We ran r2SCAN+rVV10 on (cyclopentadienyl)trimethoxohafnium adsorbed on a full inhibitor layer of acetylacetone (enol) (bound by Hacac → C5H7O2* + ½ H2; 2.7 per nm²), less one molecule per cell, on clean (110) surface of tungsten (lateral cell area: 1.48 nm²) and found that its shortest distance from the molecule's C to the surface's W is 2.18 angstrom, its z(Hf, precursor) − z(top heavy atom, undisturbed layer) is 0.9 angstrom and its net Bader charge of the adsorbed molecule is -1.15 e.